DFT results

formula & symmetry & system & method & remark & E$_{surf}$ [J/m^2] \\
\hline
Zr$_{7}$Co$_{4}$As$_{8}$(100) slab & F$\bar{4}$3m, no. 216 & treated as non-magnetic & r²SCAN & may be polar & 1.4 \\
HfV(PO$_{4}$)$_{3}$(01$\bar{1}$2) slab & R$\bar{3}$, no. 148 & - & r²SCAN & - & 0.7 \\
AgCu$_{2}$PSe$_{4}$(001) slab & I$\bar{4}$2m, no. 121 & - & r²SCAN & may be polar & 0.6 \\
La2Po3 & R-3m & (0001) surface & r²SCAN & - & 0.0 \\
MgGaAl$_{2}$(112) slab & P4/mmm, no. 123 & - & r²SCAN & - & 0.7 \\
Y3Pd2 & R-3 & (11-20) surface & r²SCAN & - & 1.1 \\
W$_{4}$B$_{3}$(111) slab & C2/m, no. 12 & - & r²SCAN & - & 2.5 \\
CoZn3 & P63/mmc & (11-20) surface & r2SCAN+rVV10 & - & 1.5 \\
Cs$_{4}$Bi$_{2}$O$_{5}$(11$\bar{1}$) slab & C2/m, no. 12 & - & r2SCAN+rVV10 & - & 0.3 \\
RuOsTe$_{4}$(001) slab & P2$_{1}$2$_{1}$2$_{1}$, no. 19 & - & r2SCAN+rVV10 & - & 1.1 \\
MnZrN$_{2}$(001) slab & Pnma, no. 62 & - & r²SCAN & - & 1.5 \\
Ni$_{3}$InN(110) slab & Cmcm, no. 63 & treated as non-magnetic & r²SCAN & - & 1.0 \\